{"formula": "CoZrSi", "sg": "Pnma", "case": "(100) slab, 12.8 Å film", "xc": "PET-OMat-S (machine-learned potential)", "E_surf [J/m2]": 2.17}
{"formula": "ZnRu2W", "sg": "P4/mmm", "xc": "DFT (PBEsol)", "elastic Debye temperature θD [K]": 366.8}
{"formula": "AlZn2Pt5", "sg": "Pbam", "case": "(100) slab, 10.8 Å film", "xc": "r2SCAN+SOC", "workfunction [eV]": 4.91}
{"formula": "Pt2BaAsSb", "sg": "P21/m", "xc": "PET-OMAD-S (machine-learned potential)", "enthalpy of formation [eV atom⁻¹]": -0.80}
{"formula": "V3GaC2", "sg": "P63/mmc", "xc": "DFT (PBEsol)", "mean density of states in a window of roughly ±0.4 eV centred on EF [states/eV per atom]": 0.531}
{"formula": "NiRh2Ti", "sg": "P4/mmm", "xc": "DFT (PBEsol)", "average volume per atom [Å3/atom]": 12.9}
{"formula": "Sn3Ca12SiO4", "sg": "Im-3m", "xc": "MACE-MPA-0 (machine-learned potential)", "B0 [GPa]": 60}
{"formula": "palmierite-type V2Ba3O8", "case": "Na incorporated on the Ba sublattice (6-fold site), 1 in 6", "xc": "DFT (PBEsol)", "substitution energy [eV]": 5.82}
{"formula": "MgSr4Ba5", "sg": "P4/mmm", "case": "(110) slab, 12.3 Å film", "xc": "HISS", "workfunction [eV]": 2.42}
{"formula": "Bi2La3Se", "sg": "P-3m1", "xc": "r2SCAN-L", "mean density of states in a window of roughly ±0.2 eV centred on EF [states/eV per atom]": 0.380}
{"formula": "Pd4PtZr", "sg": "F-43m", "xc": "r2SCAN meta-GGA", "density [g/cm^3]": 12.19, "average nearest-neighbor distance [Å]": 2.722, "a-axis lattice constant [Å]": 7.294, "mean Pd–neighbor distance (6 nearest neighbors) [Å]": 2.579}
{"formula": "Mg2RhAu4", "sg": "I4/mmm", "case": "neutral Au-on-Mg antisite, 28-atom cell, from the pure elements", "xc": "r2SCAN meta-GGA", "formation enthalpy [eV]": 1.70}
{"formula": "Sc4Rh3Cu", "sg": "P4/mmm", "case": "neutral N interstitial, 32-atom cell", "xc": "BEEF-vdW", "mean density of states in a window of roughly ±0.4 eV centred on EF [states/eV per atom]": 0.489}
{"formula": "GaAu3Sr2", "sg": "Pmm2", "xc": "DFT (PBEsol)", "B0 [GPa]": 55}
{"formula": "wolframite-type VInO4", "case": "Fe incorporated on the vanadium sublattice, 1 in 4", "xc": "PBEsol+SOC", "total spin magnetic moment of the cell [μB]": 2.998, "largest single-site spin moment (m_max) [μB]": 2.139, "largest single-atom μ_orb (magnitude) [μB]": 0.006}
{"formula": "LaSO", "sg": "Cmce", "case": "(110) slab, 5.4 Å film", "xc": "HSE06@PBE", "electron affinity (EA) [eV]": 1.42}
{"formula": "TiBa2Se4", "sg": "I4/mmm", "case": "(100) slab, 7.4 Å film", "xc": "r2SCAN meta-GGA", "average nearest-neighbor distance [Å]": 2.742, "film thickness measured between the outermost atomic centers [Å]": 5.583, "separation of the closest pair of atoms [Å]": 2.366}
{"formula": "Ga3Cu4MgCa2", "sg": "C222", "case": "Au incorporated on the Cu sublattice (site 2 of 3), 1 in 12", "xc": "HSE06 hybrid DFT", "substitution energy [eV]": -0.60}
{"formula": "AgMg2BaGe", "sg": "I4mm", "case": "neutral Ge-on-Ag antisite, 25-atom cell", "xc": "DFT (PBEsol)", "mean density of states in a window of roughly ±0.4 eV centred on EF [states/eV per atom]": 0.393}
{"formula": "BiGa2SbO8", "sg": "Cmmm", "case": "(010) slab, 10.0 Å film", "xc": "N12", "remark": "doubtful: it includes the strain energy of another functional's geometry", "E_surf [J/m2]": 0.51}
{"formula": "FeNi2S4", "sg": "I41/amd", "case": "neutral Ni-on-S antisite, 28-atom cell, from the pure elements", "xc": "DFT (PBEsol)", "formation enthalpy [eV]": 3.27}
{"formula": "NbKCsFrO4", "sg": "I-4", "xc": "r2SCAN meta-GGA", "average volume per atom [Å3/atom]": 24.0}
{"formula": "ZrTi3Se8", "case": "sheet", "xc": "DFT (PBEsol)", "workfunction [eV]": 5.35}
{"formula": "AsPTe3", "sg": "C2/m", "xc": "r2SCAN+D3(BJ)", "Hill shear modulus [GPa]": 23.28, "aggregate Young's modulus Y (VRH) [GPa]": 57.30, "max. Γ phonon freq. (computed cell) [cm-1]": 266.2, "Poisson's ratio (Hill)": 0.231}